Computed values

compound  case  theory  remark  Eem^vert (h⁺ capture, initial q = -1) [eV]  vertical optical ionization energy, hole to the valence band, initial charge state 0 [eV]
monoclinic HfO₂  interstitial Au, M_tot = 1 μ_B at q = 0, M_tot = 0 μ_B at q = -1  HISS  one charge is never the lowest (negative U); the host also self-traps holes; such values missed their lab check  2.52  5.55